Calculated properties

Compound	Space group	Functional	Atomic volume [Å³/atom]
PbSnSe2	P4/nmm	HSEsol	27.4